Calculated properties

When As2CoO6(11-20) surface in P-31m, No. 162 (9.6 Å film) is calculated with HISS (remark: not the ground state), the conduction band minimum below the vacuum level is 4.60 eV.
We ran r²SCAN+rVV10 on the (110) surface of MgZrN2 in I41/amd (7.9 Å film) and found that its conduction band minimum below the vacuum level is 2.82 eV.